r2SCAN+rVV10 predicts that orthorhombic ScSe<sub>2</sub>S [#63] has a V<sub>zz</sub> at the Sc nucleus of -0.72 ×10²¹ V/m², an electric field gradient asymmetry η at the scandium nucleus of 0.01, an absolute value of the nuclear quadrupole coupling constant of scandium of 3.81 MHz, a highest nuclear quadrupole resonance frequency of scandium of 0.817 MHz, a V<sub>zz</sub> at the S nucleus of -3.05 ×10²¹ V/m² and an electric field gradient asymmetry η at the sulfur nucleus of 0.05.

DFT (r2SCAN) predicts that monoclinic U<sub>2</sub>Eu<sub>3</sub>O<sub>10</sub> [#12] has a magnetization of 1.12 T and a degree of spin polarisation at the Fermi energy of 100 %.